First-principles data

At the HSE06 ΔSCF on r2SCAN+rVV10 geometries level, an F atom (bonded to C of the surface) of reacted ClF3 (split into ClF (with no bond to the surface), CH3F (with CH3 from the slab, with no bond to the surface) and F (on Si)) on Si(111) with a full monolayer of CH3 in on-top sites (θ = 0.87 nm⁻²) (remark: other products may be lower; less sure, as electrons probably drifted into a level that the hole pulls down) shows a F 1s BE (vs. E_vac of the adsorbate-free surface, one-point calibration to experiment) of 691.42 eV.